* hydrogen ingress at the stepped (321) face of molybdenum, 1.8 H atoms/nm², from the lowest-energy site within 2.15 Å below the surface to the lowest-energy site at a depth of 2.15–4.3 Å: RPBE on rescaled rev-vdW-DF2 geometries overall ΔE‡ (no ZPE correction) 0.21 eV
* CHCNC* dissociation into CHC* and CN* on Ru(10-15): harmonic transition-state theory on RPBE//rev-vdW-DF2 log₁₀ of the forward rate constant k_f (s⁻¹) at 200 °C 9.9, log₁₀ of the forward rate constant k_f (s⁻¹) at 300 °C 10.7, log₁₀ of the forward rate constant k_f (s⁻¹) at 400 °C 11.2, log10 of the site-normalized backward rate constant in s⁻¹ at unit coverages, 300 °C -6.6
* amorphous Co65Al35, melt-quenched, begun with parallel moments: PBEsol (remark: one sample is partly crystalline; a learned potential made the glass) typical nearest-neighbor distance r_NN among Al atoms 2.67 Å, typical nearest-neighbor distance d_NN from Al sites to Co atoms 2.36 Å, typical nearest-neighbor distance r_NN among Co atoms 2.33 Å
* c-C(CH3)CH2CH2CH2CH/Ir(111): detailed balance with unit sticking on optB88-vdW//rev-vdW-DF2 (remark: the same calculation in rev-vdW-DF2 missed its lab check on binding energies) common logarithm of the desorption rate coefficient k_des in s⁻¹ at 200 °C 3.7, common logarithm of the desorption rate coefficient k_des in s⁻¹ at 300 °C 6.3, common logarithm of the desorption rate coefficient k_des in s⁻¹ at 400 °C 8.1
* SnRhHf in P-62m, r2SCAN-relaxed structure: HSE06 a-axis ρ₀λ figure of merit in the constant-mean-free-path approximation 481 ×10⁻¹⁶ Ω m², ρ₀λ product along c (constant mean free path approximation) 10.2 ×10⁻¹⁶ Ω m², constant-mean-free-path ρλ (harmonic mean over the three principal axes) 29.5 ×10⁻¹⁶ Ω m²
* (010) surface of non-polar orthorhombic (Pbcn) ZrO2, bare, lowest termination found: r²SCAN+rVV10 (remark: not checked against measurements; the Pbcn crystal isn't quite a minimum) surface energy 2.83 J/m²
* B2 on Al-terminated θ-CuAl2(001): rev-vdW-DF2 sum of net atomic Bader charges over the adsorbate -2.77 e, adsorbate-induced work function change, one adsorbate per 1.46 nm² 0.34 eV, wavenumber of the stiffest harmonic adsorbate mode 1185 1/cm
* (110) face of germanium capped with hydrogen atoms, reaction Si3H8(g) + H* → Si2H5* + SiH4(g) (exchange with a surface group; the molecule's Si atom gives one of its own H atoms to the leaving group, and takes the surface's) at a surface Ge atom, 1.36 nm² surface cell: r²SCAN+rVV10 (remark: not checked against measurements) adsorption energy before reaction (negative if bound) -0.33 eV, reaction energy ΔE, separated reactants → separated products -0.44 eV, reaction energy from separated reactants to adsorbed products, before desorption -0.62 eV, product desorption energy 0.17 eV
* wurtzite GaN, Ge–N complex (Ge_Ga–N_i), charge 0, atom: Ge with 4 N at 1.76 to 1.90 Å, part of the defect: HSE06 ΔSCF on r²SCAN geometries (remark: such values missed their lab check) Ge 2p XPS chemical shift vs. Ge on the Ga site (q = +1) -1.02 eV
* amorphous In-Ga-Zn oxide (In:Ga:Zn = 1:3:2), O atom (neighbours Ga at 1.83 Å (which has 4 O), Zn at 1.91 Å (4 O), In at 2.16 Å (5 O); 2.75 Å from the defect) at an O vacancy holding two H (charge +1; as two H on metals; the missing O was bonded to 1 In, 1 Ga and 2 Zn; nearest metals Ga at 1.7 Å, Zn at 1.9 Å, Zn at 2.3 Å, In at 2.8 Å and Zn at 3.5 Å): HSE06 on r²SCAN geometries (remark: a learned potential made the glass; this form is never the stable one in HSE06) s-orbital spin population in the atom's PAW sphere 0.001 electrons, spin-up minus spin-down p occupancy of the atom's PAW sphere 0.017 electrons
* ZnTe in F-43m, interstitial Ni atom (Ni_i): r²SCAN+rVV10 with HSE06 band edges (remark: a lower state may be missing) ZPL (e⁻ capture at q = +1) 1.61 eV, relaxation energy E_rel (electron capture, initial charge +1) 0.18 eV, mean phonon energy of the q → q − 1 electron-capture transition with q = +1 19 meV, Huang–Rhys factor (lower bound) for electron capture in the +1 charge state 9.2, classical NMP barrier (e⁻ capture, initial charge state +1) 2.92 eV, free-to-bound emission linewidth at 300 K (electron capture in charge state +1) 0.23 eV
* the reaction SiHF2* → SiF2* + H* on Si-terminated IrSi(011) (axes b < a < c): optB88-vdW//rev-vdW-DF2 (remark: not checked against measurements) surface reaction energy ΔE, each adsorbate in its own cell -0.25 eV
* reaction Mo((CH3)3CN)2(N(CH3)2)2(g) + 2 SiHCl3(g) + 3 H2(g) → MoSi2(s) + 2 CH3C(CH2)CH3(g) + 2 CH3NCH2(g) + 6 HCl(g) + 2 NH3(g): rev-vdW-DF2 (remark: this method missed its lab check, putting depositions too far uphill) electronic contribution to the reaction energy 5.31 eV, Gibbs reaction energy at 200 °C, all gases at 1 bar each 0.73 eV, Gibbs reaction energy at 300 °C, all gases at 1 bar each -0.19 eV, Gibbs reaction energy at 400 °C, all gases at 1 bar each -1.10 eV
* Al interstitial in a-NbN, initial guess: largest voids, structure relaxed, mean across sites: r2SCAN (remark: a learned potential made the glass) atoms-in-molecules (AIM) charge on Al at the saddle of the easiest diffusion jump 1.87 e, Bader volume of Al at the saddle point of the lowest-barrier hop 7.2 Å^3, μ(Al) at the saddle point, lowest-barrier hop 0.0 Bohr magnetons, first-neighbor distance of Al at the saddle of the hop with the lowest activation energy 1.90 Å
* Si–Sn bond cleavage in SiH3-SnH3 (a cluster model of SiGeSn) by OH⁻ in aqueous solution, associative pathway, 3 additional explicit waters, etchant concentration 1 mol/L: PBE0-D3(BJ)/SMD//B3LYP-D4 (remark: this method missed its lab check) overall free-energy barrier ΔG‡ (25 °C, largest climb from the reactants or any earlier minimum) 55.2 kJ/mol, base-10 logarithm of the per-bond Eyring rate in s⁻¹ at 25 °C and an etchant concentration of 1 mol L⁻¹ 3.1
* amorphous Ta2O5 surface with an OH density of 4.7 nm⁻², MoCl5 adsorbed on a full inhibitor layer of acetylacetone (enol) (bound by Hacac + OH* → C5H7O2* + H2O; 3.1 per nm²), surface cell area 1.27 nm², p = 10 Pa: transition-state theory on rev-vdW-DF2//r²SCAN+rVV10 (remark: not checked against measurements; one patch of a glass that a learned potential made; the slab has a lower form; with estimated vibrations) log10 of the equilibrium fractional coverage by the intact molecule at 400 °C, ignoring reactions -7.5